In2Ga2S3Te (Pm), Mg substituting for In (6-fold site), 1 in 8 by r²SCAN+rVV10 → substitution energy -0.24 eV
A15 Nb3Ir, Cu dopant on an Ir site (CuIr), site fraction 1/8 by r²SCAN+rVV10 → substitution energy 2.29 eV